First-principles data

Q: What does r2SCAN give for niobium solute at the Σ9 (114)[1-10] coincidence-site-lattice symmetric tilt boundary in bcc molybdenum (substitutional at the most compressed Mo site, one solute per 0.84 nm²) (remark: this method missed its lab check)?
A: The impurity segregation energy with respect to the substitutional position in bulk Mo (negative = attractive) is 0.54 eV.